Within r2SCAN+rVV10 shifted to the HSE06 gap, the sodium calcium plutonium telluride NaCa2PuTe4 [P2/m, #10] is found to have a refractive index at long wavelengths of 2.52, an electronic permittivity of 6.37, a refractive index at 589 nm of 2.72, a birefringence at long wavelengths of 0.123, a birefringence at 589 nm of 0.155 and an onset of direct absorption at 1 per μm of 1.75 eV.
Within HSE06 hybrid DFT, the calcium manganese oxide CaMn2O4 [Fddd, #70] is found to have a sizes of the largest moments within atomic spheres (Mn) of 3.30 μB. Experimentally, CaMn2O4 (orthorhombic, Pbcm) has an ordered moment of 3.6 μB (for Mn, 4.2 K).
Within r2SCAN meta-GGA, LaAlO3 [P-1] is found to have a nearest neighbours (Al–O) of 1.73 Å and a nearest neighbours (La–O) of 2.37 Å.
C10H9NO4 [P-1, #2] was studied in r2SCAN+rVV10, where its electron density of states mass equals 10 m_e, its effective density of conduction states at 300 K equals 8e+20 per cm³, its distance to the next conduction band equals 0.01 eV, its hole mass equals 2.8 m_e, its hole density of states mass equals 4.7 m_e and its effective density of valence states at 300 K equals 2.5e+20 per cm³.
C16H11BrCl2O2 [P-1, #2] was studied in r2SCAN+rVV10, where its mean Bader basin volume (C) equals 10.0 Å³, its mean Bader basin volume (H) equals 6.2 Å³, its mean Bader basin volume (O) equals 16.4 Å³, its mean Bader basin volume (Br) equals 35.9 Å³ and its mean Bader basin volume (Cl) equals 30.3 Å³.
K3PuO4(OH)2·2H2O [P21/c] was studied in r2SCAN meta-GGA, where its effective density of valence states at 300 K equals 1e+20 per cm³, its distance to the next valence band of its spin equals 0.05 eV and its distance to the valence top of the other spin equals 0.14 eV.
Tl2NiBr6 [Fm-3m] was studied in r2SCAN+U+rVV10, where its sizes of spin moments (with spin-orbit coupling, Ni) equals 1.04 μB and its net spin moment (with spin-orbit coupling) equals 0.36 μB per formula unit.
Within r2SCAN+SOC, TaFeNiRh intermetallic [Pmmm, #47] is found to have an orbital moments (spins along b, Ni) of 0.004 μB and an orbital moments (spins along b, Rh) of 0.007 μB.
Within r2SCAN+rVV10, Cs2SeBr4 [I4/mmm, #139] is found to have an electron density of states mass of 3.6 m_e, an effective density of conduction states at 300 K of 1.7e+20 per cm³, a distance to the next conduction band of 0.68 eV, a hole mass of 13 m_e, a hole density of states mass of 14 m_e and an effective density of valence states at 300 K of 1.3e+21 per cm³.
Li2Co3F8 [C2/m] was studied in r2SCAN+U shifted to the HSE06 gap, where its refractive index at 589 nm (nearly perpendicular to the bc plane) equals 1.47, its refractive index at 589 nm (at 5° from c) equals 1.50 and its refractive index at 589 nm (along b) equals 1.50.
Within HSE06 hybrid DFT, C13H9Cl2NO3S [P-1, #2] is found to have a calculated band gap of 4.5 eV.
Within r2SCAN+rVV10, PtBr2Cl6 [C2/c] is found to have a mean Bader charge (Pt) of 1.04 e, a mean Bader charge (Br) of 0.20 e and a mean Bader charge (Cl) of -0.24 e.